3C-SiC [F$\bar{4}$3m], phosphorus in an interstitial position ($\mathrm{P_{i}}$), q = +1 by DFT-HSE06 (remark: from a small supercell, whose images affect the defect strongly) -> P self-force constant along the softest principal axis 16.6 eV/Å², on-site force constant of P along the intermediate principal axis 25.1 eV/Å², on-site spring constant k$_{max}$ of phosphorus in the direction of greatest stiffness 28.7 eV/Å²